Computed values

Calculations on CH$_{3}$NCH$_{2}$(ads) → CH$_{3}$NCH(ads) + H(ads) on the Co(0001) surface with RPBE//rev-vdW-DF2 yield an activation barrier from the adsorbed reactant of 0.21 eV and an energy of the transition state relative to the gas-phase reactant of -0.12 eV.
With rev-vdW-DF2, we obtain for Ti(NH$_{2}$)F$_{3}$* dissociation into TiF$_{3}$* and NH$_{2}$* on the N/Ti-terminated TiN(100) surface (remark: this method missed its lab check) an activation barrier from the adsorbed reactant of 1.91 eV.
With optB88-vdW//rev-vdW-DF2, we obtain for the reaction Mo(cyclo[CCHCHCHCHCH])(C6H6)* → Mo(C6H6)* + cyclo[CCHCHCHCHCH]* on Mo(110) (remark: the same calculation in rev-vdW-DF2 missed its lab check; the barrier may be too low, as DFT didn't follow the whole path; the barrier may be far too high, as the path may not begin at the reactant's lowest pose) an activation barrier from the adsorbed reactant of 0.84 eV.
Calculations on the reaction Mo((CH3)3CN)2(HN(CH3)2)(NH)* → Mo((CH3)3CN)2(NH)* + HN(CH3)2* on Mo/N-terminated β-Mo2N(001) with RPBE//rev-vdW-DF2 yield an activation barrier from the adsorbed reactant of 0.23 eV.
With rev-vdW-DF2, we obtain for the reaction Co(CH2CHCH2)(CO)* → Co(CH2CHCH2)* + CO* on Al/Co-terminated CoAl(110) (remark: this method missed its lab check; the program warned about an electronic state) an activation barrier from the adsorbed reactant of 0.33 eV.
Calculations on Ru–PF$_{2}$ bond cleavage in adsorbed Ru(PF$_{2}$), giving Ru* + PF$_{2}$*, on Ru(0001) with r2SCAN+rVV10//rev-vdW-DF2 (remark: the same calculation in rev-vdW-DF2 missed its lab check; the saddle has no imaginary mode on a rigid slab) yield an activation barrier from the adsorbed reactant of 0.45 eV.
With optB88-vdW//rev-vdW-DF2, we obtain for the decomposition of Al(C$_{2}$H$_{5}$)$_{3}$* to Al(C$_{2}$H$_{5}$)$_{2}$* + C$_{2}$H$_{5}$* on the (111) face of Al$_{3}$Sc terminated by both aluminum and scandium and carrying 16.4 Al adatoms per square nanometer (in-plane cell area 1.16 nm²) (remark: the same calculation in rev-vdW-DF2 missed its lab check on clean surfaces' barriers; the surface itself rearranges; an adsorbed state may be short-lived) an activation barrier from the adsorbed reactant of 0.36 eV.
With optB88-vdW//rev-vdW-DF2, we obtain for scission of RhH(PF$_{3}$)$_{3}$* into Rh(PF$_{3}$)$_{3}$* and H* on Si-terminated MnP-type RhSi(011) (cell axes ordered b < a < c) (remark: the same calculation in rev-vdW-DF2 missed its lab check) an activation barrier from the adsorbed reactant of 0.03 eV.
Calculations on the formation of 2 CH$_{2}$* from C$_{2}$H$_{4}$* on the Si termination of TiSi(210) (cell axes ordered b < c < a) with r2SCAN+rVV10//rev-vdW-DF2 (remark: the same calculation in rev-vdW-DF2 missed its lab check) yield an activation barrier from the adsorbed reactant of 1.20 eV and an energy of the transition state relative to the gas-phase reactant of 0.35 eV.
Calculations on CH$_{3}$CH$_{2}$I(ads) → CH$_{3}$CHI(ads) + H(ads) on the Cu(111) surface with RPBE//rev-vdW-DF2 (remark: the reactant is unbound in this method, so this means little) yield an activation barrier from the adsorbed reactant of 1.81 eV.
Calculations on SiH$_{3}$N(CH$_{3}$)$_{2}$* → N(CH$_{3}$)$_{2}$* + SiH$_{3}$* on Si-terminated IrSi(011) (b < a < c) with optB88-vdW//rev-vdW-DF2 (remark: the same calculation in rev-vdW-DF2 missed its lab check; a pose with a barely broken bond is lower; it probably has a faster way to split; only an estimate, as no saddle converged) yield an activation barrier from the adsorbed reactant of 0.34 eV.
With optB88-vdW//rev-vdW-DF2, we obtain for CH$_{3}$CH(CH$_{3}$)NCCHNC(CH$_{3}$)CH$_{3}$* dissociation into CH$_{3}$CH(CH$_{3}$)NCCH* and CH$_{3}$C(CH$_{3}$)N* on the Co/Si-terminated CoSi(100) surface (remark: the same calculation in rev-vdW-DF2 missed its lab check; the barrier may be too low, as DFT didn't follow the whole path) an activation barrier from the adsorbed reactant of 1.44 eV and an energy of the transition state relative to the gas-phase reactant of -2.10 eV.